Computed values

formula; case; method; strain along the (001) plane normal [%]
tetragonal pentatantalum trisilicide; +0.5% biaxial strain parallel to (001); DFT (LDA); -0.386